With r2SCAN+rVV10, we obtain for the reaction Ga-O-H* + InMe3 → Ga-O-InMe2* + CH4 (next cycle's ligand exchange; following O-H* + GaMe3 → O-GaMe2* + CH4 and then O-GaMe2* + H2O → O-GaMe(OH)* + CH4 and then O-GaMe(OH)* + H2O → O-Ga(OH)2* + CH4; the grafted Ga is bonded to one O and one OH of the surface) on α-cristobalite SiO2(101) with 4.9 single silanols per nm² (1.63 nm² cell) (remark: the reference surface relaxed to a lower form; the starting fragment isn't quite the equation's) an equilibrium length of the product's newly created In-O bond of 2.26 Å.
With r2SCAN+rVV10, we obtain for wurtzite ZnO doped with 8.33% Cd on the cation sites ((0001) film at -1% biaxial strain, one quasi-random Zn44Cd4O48 cell, single domain) (remark: not checked against measurements) a piezoelectric coefficient e33 of 1.24 C m⁻², a piezoelectric coefficient e31 of -0.75 C m⁻², a piezoelectric coefficient e15 of -0.58 C m⁻² and an effective piezoelectric stress coefficient e31,f of a clamped film of -1.40 C m⁻².
With HSE06//r2SCAN+rVV10, we obtain for the β-Si3N4(10-10) surface bearing 4.5 NH2 and 4.5 NH per nm², with 3.0 HCl per nm² adsorbed (1.32 nm² cell) a change in vacuum level on surface modification, aligned to the potential in the slab interior of 1.51 eV.
With hybrid DFT (HSE06), we obtain for the C_B-H_i complex in h-boron nitride (at the measured lattice, charge +1, spin 1/2, about C3v symmetry, nucleus: B with 3 N at 1.43 to 1.47 Å, 2.9 Å from the atom with the most spin, mean of 6 alike) (remark: this charge is never the stable one; in a test radical the isotropic part was over 25% off the all-electron value) a smallest-magnitude principal value of the ¹¹B hyperfine tensor of -4.26 MHz, a ¹¹B principal hyperfine component A_2 (intermediate in magnitude) of -6.78 MHz, a ¹¹B hyperfine tensor eigenvalue of largest magnitude of -7.77 MHz and a core spin-polarisation contribution to the ¹¹B Fermi contact term of 0.79 MHz.
Calculations on a regular Al–O bond near the Al2O3/As-terminated In0.5Ga0.5As(001) interface (1.0 Å into the amorphous Al2O3 from interface 1, the upper As-terminated (001) face of In0.5Ga0.5As against Al2O3, total charge 0, reaction: Al-O + NH3 → Al-NH2 + H-O) with r2SCAN+rVV10 (remark: one path at one site in one model; the bonds that change differ from those named; an end point may not be fully relaxed; the products have a lower arrangement; not checked against measurements) yield a ΔE_FS vs. neutral site + NH3(g) of 1.58 eV.
With r2SCAN ΔSCF on r2SCAN+rVV10 geometries, we obtain for a C atom (bonded to H and 2 C) of intact adsorbed HfCp(NMe2)3 on adsorbate-free Ir (111) facet (coverage 0.98 per nm²) (remark: not checked against measurements; partly dissociated, with a bond stretched by over 18%) a core-level C 1s binding-energy shift (relative to C bonded to H, 2 C and Hf in gaseous HfCp(NMe2)3, after adding the adsorbate-free surface's work function) of -0.57 eV, an initial-state part of the C 1s shift (relative to C bonded to H, 2 C and Hf in gaseous HfCp(NMe2)3, after adding the adsorbate-free surface's work function) of 2.01 eV and a final-state (screening) part of the C 1s shift (relative to C bonded to H, 2 C and Hf in gaseous HfCp(NMe2)3, after adding the adsorbate-free surface's work function) of -2.58 eV.
With r2SCAN on r2SCAN+rVV10 geometries, we obtain for an Al atom (bonded to 2 C and Cl, and to N of the surface) of intact adsorbed AlMe2Cl on (10-10) surface of AlN with one NH2 group bound to each outermost aluminum atom and one hydrogen atom to each outermost nitrogen atom (coverage 1.08 per nm²) a Bader charge on Al in the ground state of 2.33 e, a Bader charge on core-ionised Al, counting the hole's positive charge of 2.43 e and a Bader electrons gained by the adsorbate upon core-hole creation (overestimates the charge transfer) of 0.22.
With PBE0-D3(BJ) on r2SCAN+rVV10 geometries, we obtain for the reaction Ge-Ge + HCl → Ge-Cl + H-Ge of one molecule with one Ge-Ge bond in GeSe in the amorphous state (at one 2.6 Å bond picked for a low transition state, with the attacked Ge bonded to 3 Se and 1 Ge, and the leaving Ge to 2 Se and 1 Ge at angles of 92° and 93° to the bond) (remark: the same calculation in r2SCAN+rVV10 missed its lab check on reaction energies; a learned potential made the glass; the attacked bond doesn't fully break) an overall reaction energy from the free gas molecule and guest-free glass to the product (negative if downhill) of 0.33 eV.
With optB86b-vdW, we obtain for a bilayer of PtSSe (Se-Pt-S from the bottom) on PtSSe (S-Pt-Se from the bottom) in AbC AcB stacking (sites lettered from the bottom, anions in capitals) (remark: not checked against measurements) a potential step ΔV (upper minus lower vacuum) of 82.7 mV, an interlayer shear mode (SM) frequency for rigid layers of 18.1 cm^-1, an interlayer breathing mode of rigid layers of 26.8 cm^-1 and an interlayer electrostatic potential difference (top minus bottom, averaged over each layer's atoms) of 73.1 mV.
With DFT (r2SCAN), we obtain for Gd-substituted polar orthorhombic HfO2 with Gd on 6.25% of cation sites and 1.56% of the O sites vacant to compensate it (clamped to the polar phase's (111) plane at +1% biaxial strain, in its own lowest orientation, one quasi-random Hf30Gd2O63 cell) (remark: not checked against measurements) an energy referenced to the polar Pca21 film of 0.0 meV per formula unit.
Calculations on the Al_Zr-H_i complex in HZO in Pc, no. 7 (polar orthorhombic phase, Hf and Zr in alternate (001) planes, charge -1, spin 1/2, about C1 symmetry, nucleus: Zr with 7 O at 2.06 to 2.28 Å, 3.47 Å from the atom with the most spin) with PBEsol on HSE06 geometries (remark: hardly checked against measurements for such a metal; this charge is never the stable one; much of the isotropic part may be the PAW potential's error; the isotropic part is numerically unsure by about 3 MHz; the orbital term is left out, and may be large; the isotropic part lacks core polarization) yield an a_iso(⁹¹Zr) of 11.4 MHz.
Calculations on Cl at the Σ3 symmetric tilt GB (coherent twin, plane (112), axis [1-10]) in bcc W (1.36 solute atoms per nm²) with RPBE (remark: the same calculation in r2SCAN missed its lab check) yield an E_seg at the most stable site (reference: most stable site in bulk W, negative = bound) of -0.76 eV.
Calculations on the bimolecular gas-phase exchange BBr3 + Al(C2H5)3 → BBr2CH2CH3 + Al(C2H5)2Br with PBE0-D3(BJ)//ωB97X-D3(BJ) (remark: not checked against measurements) yield an activation enthalpy at 298 K relative to the separated reactants on the singlet surface of -9.6 kJ mol⁻¹.
Calculations on the bimolecular gas-phase exchange MoOF4 + BCl3 → MoOClF3 + BCl2F with PW6B95-D3(BJ)//ωB97X-D3(BJ) (remark: not checked against measurements) yield a ΔH_rxn at 298 K of -46.2 kJ mol⁻¹.
With DFT (r2SCAN), we obtain for an O atom (bonded to 1 In, 2 Ga and 1 Zn; 3.35 Å from the defect) at interstitial H (charge -1; as H on metal; nearest metals In at 1.9 Å, In at 2.0 Å, Ga at 3.0 Å, Ga at 3.2 Å and In at 3.4 Å) in a-InGaZnO (In:Ga:Zn = 2:3:1) (remark: not checked against measurements; a learned potential made the glass; the structure isn't a minimum in HSE06; usually not the lowest form at this charge; without the cell's charged background, about 0.2 eV higher per unit of positive charge; with the core hole its sign may differ) an initial-state chemical shift of the O 1s binding energy from its mean in the defect-free film of -0.21 eV and an initial-state contribution to the O 1s binding energy shift, referenced to the same atom with no defect present of -0.17 eV.
Calculations on Y on Zr's site next to interstitial H in monoclinic ZrO2 in P21/c (charge -1, spin 1/2, about C1 symmetry, nucleus: Zr with 7 O at 2.05 to 2.29 Å, 5.7 Å from the atom with the most spin) with DD-PBE0 on HSE06 geometries (remark: hardly checked against measurements for such a metal; this charge is never the stable one; the orbital term is left out, and may be large; the isotropic part lacks core polarization) yield an axial hyperfine parameter b of ⁹¹Zr (defined by A∥ = a + 2b) of 0.41 MHz.